First-principles data

Task: estimate the DFT (r2SCAN) result for Ag15Mg2Sr2 (space group R-3m).
Answer: volume per atom 20.3 Å³/atom

Q: What does r2SCAN+rVV10 give for K2SrZnBi2 (space group Pmc21)?
A: The real dielectric function ε1(633 nm) is 18 and the imaginary dielectric function ε2(633 nm) is 11.

Task: estimate the DFT (r2SCAN) result for HfMoRhTi (space group P4mm).
Answer: principal component of the electric field gradient at the titanium site 0.21 ×10²¹ V/m², asymmetry parameter of the electric field gradient at Ti 0.00, magnitude of e²qQ/h at the Ti site 1.23 MHz, frequency of the uppermost Ti NQR line 0.263 MHz, principal component of the electric field gradient at the molybdenum site 9.25 ×10²¹ V/m² and asymmetry parameter of the electric field gradient at Mo 0.00

Task: estimate the DFT (r2SCAN) result for NiRh2W (space group I4/mmm).
Answer: imaginary dielectric function ε2 (interband only) at 3 eV 40 and imaginary dielectric function ε2 (interband only) at 5 eV 8.2

Task: estimate the DFT (r2SCAN) result for LaMg2PtIn (space group I4mm).
Answer: principal component of the electric field gradient at the lanthanum site 9.62 ×10²¹ V/m², asymmetry parameter of the electric field gradient at La 0.00, magnitude of e²qQ/h at the La site 47.9 MHz, frequency of the uppermost La NQR line 10.3 MHz, principal component of the electric field gradient at the magnesium site 0.82 ×10²¹ V/m² and asymmetry parameter of the electric field gradient at Mg 0.64

Task: estimate the DFT (r2SCAN) result for Li2NaS4V (space group I-42m).
Answer: average Bader volume of Na 10.6 Å³, average Bader volume of Li 3.8 Å³, average Bader volume of V 9.7 Å³ and average Bader volume of S 36.7 Å³

Q: What does DFT (r2SCAN) give for Rh4ZnAl3 (space group I4/mmm)?
A: The volume-specific absorption cross-section σ_abs/V of a small sphere in H₂O (400–700 nm) is 16 μm²/μm³ and the volume-specific absorption cross-section σ_abs/V of a small sphere in H₂O (700–1350 nm) is 6.2 μm²/μm³.

Q: What does DFT (r2SCAN) give for Ag2B2Pt5Zn (space group P4/mbm)?
A: The dNN(Pt–B) is 2.18 angstrom, the dNN(Ag–B) is 2.56 angstrom and the dNN(Pt–Zn) is 2.66 angstrom.

Task: estimate the r2SCAN+U result for dittmarite-type KMnPO4·H2O.
Answer: separation of the two highest valence bands in the VBM spin channel 0.11 eV

Q: What does DFT (r2SCAN) give for In4IrRh (space group P4/mmm)?
A: The volume per atom is 21.3 Å³/atom.

Q: What does DFT (r2SCAN) give for Zr4Os2N (space group Fd-3m)?
A: The imaginary dielectric function ε2 (interband only) at 3 eV is 17 and the imaginary dielectric function ε2 (interband only) at 5 eV is 11.

Q: What does DFT (r2SCAN) give for C4OSc8 (space group R-3m)?
A: The Sc 3d PDOS at EF (states/eV/Sc atom) is 0.34, the C 2p PDOS at EF (states/eV/C atom) is 0.066 and the O 2p PDOS at EF (states/eV/O atom) is 0.010.

Q: What does DFT (r2SCAN) give for AlLa2Mg (space group Fm-3m)?
A: The mean interband ε″ (800–2500 nm) is 36.

Q: What does r2SCAN+U give for Ba8Mn8O23 (space group Amm2)?
A: The K0 is 99 GPa.

Q: What does DFT (r2SCAN) give for In5IrLa (space group P4/mmm)?
A: The dNN(Ir–In) is 2.78 angstrom, the nearest-neighbour In–In distance is 2.93 angstrom and the dNN(La–In) is 3.32 angstrom.

Q: What does DFT (r2SCAN) give for La2PRh (space group Amm2)?
A: The real dielectric function ε1(633 nm) is 5.5 and the imaginary dielectric function ε2(633 nm) is 19.